Computed values

Calculations on the (0 0 1) surface of AsTeSe₃ [P2₁/m, monoclinic] with r2SCAN+rVV10 yield a surface energy of 0.17 J/m².
With DFT (r2SCAN), we obtain for the (110) surface of Ba5GeBr4 [I4/m] a surface energy of 0.27 J/m².